| Compound | Space group | Theory | Density [g/cm³] | Energy above competing phases [meV/atom] | Cohesive energy [eV/atom] | States at Fermi level [per eV per atom] |
|---|---|---|---|---|---|---|
| Sc2In2Se | R-3m | r2SCAN | 5.52 | 161 | 3.93 | 0.63 |
| CaMgBi | Pnma | r²SCAN+rVV10 | 5.31 | 135 | 2.81 | 0.41 |